Calculated properties

Calculations on the F_N-Mn_Ga complex in alpha-gallium(III) nitride (charge +1, spin 5/2, about Cs symmetry, nucleus: Mn with 3 N at 2.02 to 2.03 Å and 1 F at 2.29 Å, part of the defect and with the most spin) with DD-PBE0 on HSE06 geometries (remark: not checked against measurements) yield an e²Qq/h (⁵⁵Mn) of 109 MHz.